Simulation summary

## monoclinic zirconium oxide (P21/c, #14), O monovacancy next to an Y-for-Zr substitution, in its lowest form at each charge
DD-r²SCAN results
remark: not checked against measurements
relaxation volume of the defect with charge -1, electron chemical potential at the VBM: 5.7 Å3
relaxation volume of the defect with charge -1, electron chemical potential at the CBM: 5.4 Å3
rate of change of the formation energy with equibiaxial tensile strain in (001), charge -1, Fermi level at the top of the valence band: -87 meV/%
dE^f/dε under [100] uniaxial tension, charge state -1, E_F = E_V: -63 meV/%

## Zn4SeS3 (P-43m, #215), Ir-for-Zn substitution, an ordered alloy
HSE results
Ir–S nearest-neighbour bond length for charge -1: 2.31 Å
Δr(Ir) from the lattice site, q = -1: 0.40 Å
Ir–S nearest-neighbour bond length for charge -2: 2.33 Å
Δr(Ir) from the lattice site, q = -2: 0.73 Å

## amorphous Ga-Zn oxide (Ga:Zn = 2:1), O atom (bonded to 2 Ga and 1 Zn; 3.49 Å from the defect) at interstitial H (charge +1; as a hydroxyl; nearest metals Zn at 2.4 Å, Zn at 2.5 Å, Ga at 2.6 Å, Zn at 2.7 Å and Ga at 3.0 Å)
r²SCAN results
remark: not checked against measurements; a learned potential made the glass; includes a lasting rearrangement of the glass; without the cell's charged background, about 0.2 eV higher per unit of positive charge; with the core hole its sign may differ
initial-state O 1s core-level binding energy shift relative to the O average in the defect-free film: -0.14 eV
initial-state chemical shift of the O 1s XPS binding energy from the same atom's defect-free value: -0.39 eV

## MFM capacitor at V = 0 (film: Pca21 Hf0.5Zr0.5O2 (001), both electrodes: Mo (110)), 8 cation planes thick, ordered alloy, bcc Mo strained to fit the film, abrupt single-domain model, polarization counted from cubic fluorite, with Nb in place of the metal of the electrode's first plane at its top interface, polarized toward the top interface
PBEsol on r²SCAN+rVV10 geometries results
remark: not checked against measurements
out-of-plane electric field E_film (negative if opposed to the polarization P): -1.8 MV/cm

## rhombohedral LaAlO3 (R-3c), N on O's site, net spin 1 μB at charge +4 and 0 μB at charge +3
DD-r²SCAN results
remark: it has rearranged away from the named sites; such values missed their lab check
emission FWHM at 0 K for electron capture in charge state +4: 0.64 eV

## non-crystalline In-Zn oxide of metal composition In:Zn = 2:1, O atom (bonded to 3 In and 1 Zn; 2.75 Å from the defect) at interstitial H (charge -1; as a hydroxyl; nearest metals In at 2.4 Å, In at 2.7 Å, In at 2.7 Å, In at 2.8 Å and Zn at 2.8 Å)
r²SCAN results
remark: not checked against measurements; a learned potential made the glass; the structure isn't a minimum in HSE06; it may ionize in a larger cell; metals trap two of the electrons, and in HSE06 such forms are almost never as stable as charge +1; without the cell's charged background, about 0.2 eV higher per unit of positive charge; with the core hole its sign may differ
initial-state O 1s core-level binding energy shift relative to the O average in the defect-free film: 0.03 eV
initial-state chemical shift of the O 1s XPS binding energy from the same atom's defect-free value: 0.03 eV

## MFM capacitor at V = 0 (film: Pca21 HfO2 (001), both electrodes: Mo (110)), 8 cation planes thick, bcc Mo strained to fit the film, abrupt single-domain model, polarization counted from cubic fluorite, with 1/2 N added for each outermost cation at its top interface, polarized away from the top interface
r²SCAN+rVV10 results
remark: not checked against measurements
change in conduction band offset at the top electrode relative to the stoichiometric interface: 0.00 eV

## Co interstitial in a-Y2O3, charge 0, mean over cells
HSE06 on r²SCAN geometries results
remark: not checked against measurements; a learned potential made the glass
ΔE‡ for 10 Å migration from the lowest-energy site: 2.51 eV

## gas-phase ligand exchange Ta((CH3)3CN)(N(CH3)2)3 + BCl3 → Ta((CH3)3CN)(N(CH3)2)2Cl + BCl2N(CH3)2
PBE0-D3(BJ)//ωB97X-D3(BJ) results
remark: not checked against measurements
ΔH_rxn at 298 K: -160.5 kJ mol⁻¹

## HfO2 (hafnium dioxide), primary knock-on oxygen atom, monoclinic baddeleyite structure, axes a < b < c, β = 99°, bonded to 3 Hf, 192-atom cell at 0 K, kicked along [0.28 -0.91 -1], 45° from pointing at a bonded neighbour, on a line that passes 0.3 Å from the O atom 2.5 Å ahead
r²SCAN molecular dynamics results
peak displacement of the struck atom (42.8 eV recoil): 2.57 Å

## one extra Pt atom in 7% F fluorosilicate glass (SiOF), charge 0, mean over cells
r²SCAN results
remark: not checked against measurements; the glass is a bond-switching model
ΔE‡ for 10 Å migration from the lowest-energy site: 1.39 eV

## amorphous HfO2/amorphous In2O3 heterostructure, O vacancy with added NH (charge +5; spin moment 1 μB; 1.3 Å into the amorphous In2O3 from the interface; nearest its centre are O at 0.9 Å, H at 1.4 Å and N at 1.4 Å) in a stack
PBEsol on HSE06 geometries results
remark: atoms' shifts narrowly missed their lab check; one small model of the interface; includes a wider rearrangement of the stack; atoms move off their sites; the passivant doesn't stay bonded at the defect
change in initial-state O 1s binding energy caused by the defect at one atom 3.2 Å from its centre: 0.93 eV
initial-state ΔBE(O 1s) due to the defect (single atom, lower ΔBE of 2 site types 3.4 Å from defect center): 0.74 eV
initial-state O 1s BE shift due to the defect for the atom with the higher of 2 distinct values 3.4 Å from its center: 1.25 eV
change in initial-state Hf 4f binding energy caused by the defect at one atom 3.4 Å from its centre: 0.99 eV
initial-state ΔBE(In 3d) due to the defect (single atom, lower ΔBE of 2 site types 3.5 Å from defect center): 0.95 eV
initial-state In 3d BE shift due to the defect for the atom with the higher of 2 distinct values 3.5 Å from its center: 1.26 eV

## bulk Al2O3 (R-3c), etch reaction 1/2 Al2O3(s) + 3 iPrOH(g) → Al(OiPr)3(g) + 1.5 H2O(g)
ωB97M-V//r²SCAN+rVV10 results
remark: only r2SCAN+rVV10 has a lab check's verdict
overall reaction energy per atom removed: 2.38 eV

## pristine NiSi(010) in the Pnma setting with b as the smallest lattice parameter, intact adsorbed GeCl4, coverage 0.89 per nm²
r²SCAN on r²SCAN+rVV10 geometries results
remark: the thin slab distorts; the surface is metastable, as it has a lower form; partly dissociated, with a bond stretched by over 18%; at best metastable, as a reacted form is lower
WF after adsorption: 5.26 eV

## gas-phase ion-pair formation e⁻ + Co(vtms)(CO)2(NO) → Co(vtms)(CO)(NO)⁻ + CO⁺ + e⁻, vtms: vinyltrimethylsilane
PBE0-D3(BJ)//ωB97X-D3(BJ) results
remark: not checked against measurements; the double hybrid and the other functionals disagree
thermochemical reaction threshold ΔE(0 K): 13.90 eV

## rutile tin(IV) oxide, Ga-for-Sn substitution, charge +1
HSE06 (partly with r²SCAN force constants) + T-matrix results
remark: not checked against measurements; the defect's scattering is probably a little low; a charged defect's resonance can depend on the cell's size
lowest resonant phonon-scattering frequency, sharp or broad, from the scattering phase shifts: 4.2 THz

## a-InGaZnO (In:Ga:Zn = 2:3:1), In atom (bonded to 6 O; to 5 O without the defect; 3.71 Å from the defect) at interstitial H (charge -1; as a hydroxyl; nearest metals Ga at 2.1 Å, Ga at 2.3 Å, In at 2.4 Å, Zn at 2.7 Å and Zn at 3.2 Å)
r²SCAN results
remark: not checked against measurements; a learned potential made the glass; the structure isn't a minimum in HSE06; metals trap two of the electrons, and in HSE06 such forms are almost never as stable as charge +1; without the cell's charged background, about 0.2 eV higher per unit of positive charge; with the core hole its sign may differ
initial-state In 1s core-level binding energy shift relative to the In average in the defect-free film: -0.10 eV
initial-state chemical shift of the In 1s XPS binding energy from the same atom's defect-free value: -0.01 eV

## 4H-carborundum (P63mc, #186), Re-for-Si substitution, 4H polytype, charge 0, spin 1/2, on the hexagonal site of Si, about Cs symmetry, nucleus: Re with 4 C at 2.00 to 2.01 Å, part of the defect and with the most spin
r²SCAN on HSE06 geometries results
remark: a mean over unlike nuclei or directions
Voronoi spin population of the atom: 0.714 electrons

## GaN(10-10) surface with one terminal Ga-F bond per top-layer Ga and one terminal N-H bond per top-layer N, etch step *GaF + *NH + HF(g) + HF(g) → *GaF-F + *NH-H + HF(g) (HF splitting its H-F bond over GaF and NH, with a second HF as the proton's relay), 0.99 nm² cell
rev-vdW-DF2//r²SCAN+rVV10 results
remark: not checked against measurements; a higher saddle may lie on the way; a lower path may exist; the saddle covers only a later part of the step; the saddle covers only part of the step
reverse activation barrier with respect to the adsorbed final state: 0.26 eV

## InGaZnO4 (indium gallium zinc oxide) (P2/m, #10), In monovacancy next to a Mg-for-Zn substitution, with its cations ordered, on the In site with 6 O neighbours at a mean 2.19 Å, net spin 1 μB at charge -2 and 0 μB at charge -3
DD-r²SCAN results
remark: the same atoms are lower as another defect; the pair isn't bound at some charges
generalised configuration coordinate offset ΔQ between the -2 and -3 charge states: 2.98 amu^½ Å
largest shift in atomic position between the relaxed -2 and -3 charge states: 0.17 Å

## diffusion of the pair of substitutional Ta and a vacancy on Si sites along the coincidence interface of tetragonal MoSi2(110) with Ti-terminated TiN(111), matched at 4:9 surface cells, rotated by 0.1°, TiN strained by 0.9% and 0.6%
r²SCAN results
remark: this method missed its lab check; an idealized interface; may be too low, as the bulk's cell is small
segregation energy of the defect from the MoSi2 lattice interior (negative = trapped at the boundary): -1.38 eV

## aqueous cleavage of the Ti-N bond of Ti(OOH)(OH)2-NHTi(OH)3 (a cluster model of titanium nitride in peroxide) by OH⁻, 3 further explicit waters, etchant at 1 mol/L, hydrolysis
PBE0-D3(BJ)/SMD//B3LYP-D4 results
remark: this method missed its lab check; the metal has fewer neighbors than in many solids, so may react far more easily than its film; the metal may hold too few waters; ωB97M-V's barriers on metals are below measured ones; forms with a further bridge, which can be much lower, were left out
activation free energy at 25 °C (largest rise from the reactants or any earlier minimum): 13.4 kJ mol⁻¹
log10 of the per-bond transition state theory rate in s⁻¹ at 25 °C in 1 M etchant: 10.4

## clean Rh(111) surface, N atom (in C4H10NSi; bonded to 2 C and Si) of reacted SiH3(NEt2) (split into C4H10NSi (on Rh) and 3 × H (on Rh)), coverage 1.01 per nm²
RPBE ΔSCF on r²SCAN+rVV10 geometries results
remark: not checked against measurements; other products may be lower
core-level N 1s binding-energy shift (relative to N bonded to 2 C and Si in gaseous SiH3(NEt2), after adding the adsorbate-free surface's work function): -0.84 eV

## Al7BN8 (Cm), Bi on B's site, an ordered alloy
HSE results
emission FWHM at 300 K for electron capture in charge state +1: 0.60 eV